First-principles data

## 4H-SiC (P63mc) with Tl on 2.78% of the C sites (1.3×10²¹ cm⁻³), periodic array of neutral dopants, site beside 4 Si (hexagonal), at the undoped r2SCAN lattice, site symmetry 3m, no spin-orbit coupling
TASK on r2SCAN geometries results
remark: not checked against measurements; another form is close in energy, and other methods may prefer it
CBM weight on Tl: 7.5 %
conduction band edge spin splitting (minority minus majority): 0.021 eV